Calculated properties

Q: What does RPBE on r²SCAN+rVV10 geometries give for a Pca2_1 Hf0.5Zr0.5O2(111) ferroelectric capacitor with Pt(111) electrodes under short-circuit boundary conditions (6 cation planes thick, ordered alloy, fcc Pt strained to fit the film, abrupt single-domain model, polarization counted from cubic fluorite, with Al in place of all the outermost cations and 1/2 O removed for each outermost cation at its top interface, polarized away from the top interface) (remark: not checked against measurements; an electrode reconstructed; an electrode reconstructed in the reference capacitor)?
A: The shift of the top interface's electron barrier from the stoichiometric interface's is 0.01 eV.